HNMe2 adsorbed on bare tetragonal W2N(001), of the β-Mo2N type, coverage 0.68 per nm², intact by r2SCAN+rVV10 (remark: the surface is metastable, as it has a lower form) => minimum N-W distance between adsorbate N and surface W 2.27 angstrom, largest Δd(C-N) on adsorption 0.027 angstrom, largest Δd(C-H) on adsorption -0.010 angstrom